r2SCAN+rVV10 run on Ta2BS2 in P-3m1, trigonal finished: E_f = -1.1 eV atom⁻¹
r2SCANh run on CsNaMoO4 in Pc, monoclinic finished: computed minimum vertical gap between the valence and conduction bands = 6.13 eV, ρ_calc = 3.27 g cm⁻³, decomposition energy (negative if stable) = 36 meV atom⁻¹
PBE run on double perovskite La2CoMnO6 in P21/c, monoclinic finished: E_f = -2.4 eV atom⁻¹
PBEsol+U+V (U and V by linear response) run on Cu2ZnO4 in Fd-3m, cubic, element: Cu finished: maximum atomic moment m_max within PBEsol+U+V = 0.95 μ_B
r2SCAN+U+rVV10 run on K4Fe3Cl12 in I4/m, tetragonal finished: volume per atom = 25 Å^3/atom
r²SCAN run on Gd2Pt2BiSb in P-4m2, tetragonal finished: net magnetic moment μ = 0.0 μ_B/atom
DD-r2SCANH with spin-orbit coupling run on Ga(IO3)3 in P63, hexagonal finished: energy by which the lowest direct gap exceeds the band gap with the DD-r2SCANH functional = 0.05 eV
DD-r2SCANH with spin-orbit coupling run on Rb(ClO4)Ne in F-43m finished: computed bandgap = 11.1 eV